Calculated properties

crystal	system	theory	remark	core-level Zr 3d5/2 binding-energy shift (relative to Zr bonded to 4 N in gaseous Zr(NEtMe)4) [eV]
hydroxylated monoclinic ZrO2(-111) surface (4.5 bridging OH/nm²)	Zr atom (in C9H24N3Zr; bonded to 3 N, and to 2 O of the surface) of the adsorbed product of the step O-H* + Zr(NEtMe)4 → O-Zr(NEtMe)3* + HNEtMe, adsorbed at a surface density of 0.75 × 10¹⁴ per cm²	PBEsol ΔSCF on r²SCAN+rVV10 geometries	not checked against measurements; the product may have lower forms; less sure for a transition metal in a compound	0.13